Computed values

- FrRbK2OBr2 [I4mm]: r²SCAN mean electronic relative permittivity 2.721, long-wavelength refractive index (mean over directions) 1.649
- AgZn2GaS4 [I-42m]: r2SCAN+D4 mean electronic relative permittivity 5.854, long-wavelength refractive index (mean over directions) 2.420, birefringence (extraordinary less ordinary index) -0.021
- Mg2Sr3BaSbAs3 [No. 8]: GGA-PBEsol (remark: doubtful) mean electronic relative permittivity 9.576, long-wavelength refractive index (mean over directions) 3.095
- VRbCl6 [No. 148]: GGA-PBEsol (remark: doubtful) mean electronic relative permittivity 5.813, long-wavelength refractive index (mean over directions) 2.411